First-principles data

NH2* on Si-terminated tetragonal WSi2(112) precovered with 14.5 Si*/nm², cell cross-section 1.24 nm^2
functional: rev-vdW-DF2
remark: this method missed its lab check on clean surfaces; the search may have missed a lower arrangement of the layer
formation energy w.r.t. NH3(g) + H2(g): -0.99 eV
adsorption energy difference from the bare surface (positive if weaker): 0.08 eV

CH2OH on CO-precovered Ir(111) (7.8 CO/nm²), cell cross-section 1.03 nm^2
functional: RPBE//rev-vdW-DF2
remark: the same calculation in rev-vdW-DF2 missed its lab check on clean surfaces; the layer rearranges into a higher form than its reference, and a lower one may exist
energy of formation from CH4(g), H2O(g) and H2(g): 2.43 eV
adsorption energy difference from the bare surface (positive if weaker): 0.82 eV

CHCCHCC on Al-terminated NiAl(100)
functional: RPBE//rev-vdW-DF2
remark: the same calculation in rev-vdW-DF2 missed its lab check
formation energy w.r.t. CH4(g) + H2(g): 7.30 eV

c-C(CH3)(O)CHCHCHCH/Rh(100)
functional: r2SCAN+rVV10//rev-vdW-DF2
remark: the same calculation in rev-vdW-DF2 missed its lab check
energy of formation from CH4(g), H2O(g) and H2(g): 5.00 eV